Q: What does r2SCAN meta-GGA give for substitutional niobium on the tantalum site (NbTa) (6-fold site) in C5SiTa4Zr2 [Pm] (1 out of 8)?
A: The unit-cell edge length a is 5.628 angstrom, the b is 3.213 angstrom, the unit-cell edge length c is 8.639 angstrom, the average of the 6 shortest interatomic distances from the doping site is 2.307 angstrom and the change in average atomic volume is 0.173 %.

Q: What does DFT (PBEsol) give for S substituting for As in In3AlAsSb3 [P3m1] (1 in 4)?
A: The energy of substitution is -0.11 eV.

Q: What does r2SCAN+D3(BJ) give for a (100)-oriented surface of Ba2Ge2OY2 [I4/mmm] (11.6-Å-thick slab)?
A: The theoretical VBM–CBM gap is 0.00 eV.

Q: What does PET-OMat-S (machine-learned potential) give for substitutional tungsten on the scandium site (WSc) in Ga3Ge2RuSc3 [P31m] (1 out of 9)?
A: The energy of substitution is 3.25 eV.

Q: What does HISS give for HN2P [P212121]?
A: The theoretical VBM–CBM gap is 7.08 eV.

Task: estimate the HISS result for a (11-20)-oriented surface of RbScTe2 [R-3m] (8.5-Å-thick slab).
Answer: theoretical lowest direct bandgap 2.457 eV

Task: estimate the HSE06 hybrid DFT result for a (100)-oriented surface of Bi4MgSr2Zn [I-4m2] (4.5-Å-thick slab) (remark: doubtful: it includes the strain energy of another functional's geometry).
Answer: surface energy σ 0.41 J/m²

Q: What does HSE06 hybrid DFT give for Mg3Zr2 [R-3m]?
A: The bulk modulus B is 55 GPa.

Task: estimate the PET-OMAD-S (machine-learned potential) result for a neutral barium vacancy (VBa) (site 1 of 2) in Ba3Hf2O9Y [P-3m1] (30 atoms per supercell, pure elements as reference).
Answer: E_f 9.09 eV

Q: What does optPBE-vdW give for Ir4Rh [C2/m]?
A: The DOS near E_F (about ±0.4 eV) is 1.032 states/eV per atom.

Q: What does r2SCAN meta-GGA give for Cu3Mg2Si4Sr2Zn [Cm]?
A: The theoretical VBM–CBM gap is 0.00 eV.

Task: estimate the DFT (PBEsol) result for substitutional antimony on the silicon site (SbSi) (6-fold site) in Ni12Si7Zr2 [P-3] (1 out of 14).
Answer: energy of substitution 1.17 eV

Task: estimate the r2SCAN meta-GGA result for a neutral manganese vacancy (VMn) in CGa2Mn2Y [P4/mmm] (24 atoms per supercell, pure elements as reference).
Answer: E_f 2.77 eV

Q: What does vdW-DF-cx give for AlLaZn3 [I4mm]?
A: The theoretical VBM–CBM gap is 0.00 eV.

Task: estimate the r2SCAN meta-GGA result for Li substituting for Si (6-fold site) in BaSi4O9 [P-6c2] (1 in 8).
Answer: net spin magnetic moment per cell 3 Bohr magnetons and largest single-site spin moment (m_max) 0.342 Bohr magnetons

Q: What does DFT (PBEsol) give for Sn substituting for Ga (site 2 of 2) in Ga3AlAs2Sb2 [C2] (1 in 12) (remark: doubtful)?
A: The energy of substitution is 0.93 eV.

Q: What does HSE06 hybrid DFT give for BaCuFSe [P4/nmm]?
A: The mean atomic volume is 20.7 Å^3/atom.

Q: What does optB88-vdW give for the (100) surface of RhPtNi2 [I-4m2] (5.5 Å film)?
A: The net magnetization is 0.52 Bohr magnetons per atom.

Task: estimate the PBEsol+D3(BJ) result for a neutral O interstitial in BeH2 [I-42d] (48-atom cell, from the pure elements) (remark: doubtful: it includes the strain energy of another functional's geometry).
Answer: E_f -4.07 eV

Q: What does HSE06 hybrid DFT give for a neutral bismuth-on-gallium antisite (BiGa) (5-fold site) in BiGa3Pt4Sr2 [C222] (30 atoms per supercell, pure elements as reference) (remark: doubtful: it includes the strain energy of another functional's geometry)?
A: The E_f is 0.92 eV.

Task: estimate the HSE06 hybrid DFT result for AsBiSr2Zn [Cmc21].
Answer: theoretical width of the largest electronic gap close to E_F 0.619 eV and theoretical E_LUMO − E_HOMO 0.619 eV

Q: What does MACE-MPA-0+D3(BJ) (machine-learned potential) give for Br6Cs2KMo [Fm-3m]?
A: The mean atomic volume is 36.8 Å^3/atom.

Task: estimate the r2SCAN+rVV10+SOC result for a neutral yttrium vacancy (VY) in CaYZn4 [Immm] (24 atoms per supercell, pure elements as reference).
Answer: E_f 3.41 eV

Task: estimate the HSE06 hybrid DFT result for a (100)-oriented surface of K3O4V [I-42m] (13.9-Å-thick slab).
Answer: EA 1.51 eV

Q: What does vdW-DF3-opt1 give for a neutral arsenic self-interstitial (As_i) in As2BiLa6P3 [P-1] (36 atoms per supercell, pure elements as reference) (remark: doubtful: it includes the strain energy of another functional's geometry)?
A: The E_f is 1.08 eV.

Task: estimate the HSE12s result for an isolated sheet of Se3Sn2Te [Pmn21] (1L).
Answer: theoretical lowest direct bandgap 0.625 eV

Task: estimate the DFT (PBEsol) result for substitutional silver on the ruthenium site (AgRu) in NiRhRuTa [Pmmm] (1 out of 8).
Answer: energy of substitution 0.69 eV

Task: estimate the MACE-MPA-0 (machine-learned potential) result for substitutional palladium on the nickel site (PdNi) (site 1 of 2) in Hf2Ni2Si3Zr [C2/m] (1 out of 12).
Answer: energy of substitution 0.13 eV

Q: What does HSE12 give for the (010) surface of Sc3NO3 [P21/m] (7.8 Å film)?
A: The theoretical VBM–CBM gap is 3.14 eV.

Task: estimate the DFT (PBEsol) result for Bi4Hf5 [I4/m].
Answer: lowest optical phonon frequency at Γ (imaginary shown as negative) 33.29 cm⁻¹

Q: What does PET-MAD-S 1.6 (machine-learned potential) give for Au5Ba4Sr [P4/mmm]?
A: The single-crystal elastic constant C44 is 17.93 GPa, the polycrystalline Poisson's ratio ν (Hill average) is 0.304, the polycrystalline longitudinal elastic wave velocity v_l is 2.767 km s⁻¹, the transverse elastic wave velocity in the polycrystal is 1.469 km s⁻¹ and the Debye temperature derived from elastic moduli is 156.1 K.

Task: estimate the DFT-LDA result for a neutral palladium self-interstitial (Pd_i) in Ca2Pd9Zr [P4/mmm] (24 atoms per supercell, pure elements as reference) (remark: doubtful: it includes the strain energy of another functional's geometry).
Answer: E_f 0.91 eV